1. BaGaAlTe4 in P4/nbm, (100) surface, 8.4 Å film: HSE12 VBM depth below vacuum 6.18 eV